When trigonal WVC₂ [P3̄m1, No. 164] is calculated with PBEsol+SOC, the density of states within about 0.2 eV of the Fermi energy is 0.647 states/eV per atom and the avg. Fermi velocity vF is 3.317 10⁵ m/s. When CaNi2P2 [I4/mmm] (on the lattice of YNi2P2) is calculated with DFT (PBE), the density of states within about 0.2 eV of the Fermi energy is 0.433 states/eV per atom. We ran DFT (PBEsol) on tetragonal MoRuCo₂ [P4/mmm, No. 123] and found that its density of states within about 0.2 eV of the Fermi energy is 0.847 states/eV per atom, its avg. Fermi velocity vF is 3.294 10⁵ m/s, its polycrystalline shear modulus in the Voigt-Reuss-Hill approximation is 168.6 GPa, its modulus of elasticity (Hill average) is 426.5 GPa, its C11 is 458.4 GPa and its C12 is 253.9 GPa. When Ta2B [P-3m1] (on the lattice of Ta2C) is calculated with DFT (r2SCAN), the density of states within about 0.2 eV of the Fermi energy is 0.611 states/eV per atom, the avg. Fermi velocity vF is 4.471 10⁵ m/s, the orientationally averaged unscreened plasma frequency is 5.241 eV, the ħω_p,ab is 5.622 eV, the free-carrier plasma energy in the c direction is 4.380 eV and the orientation-averaged ρλ product is 8.908 10⁻¹⁶ Ω m².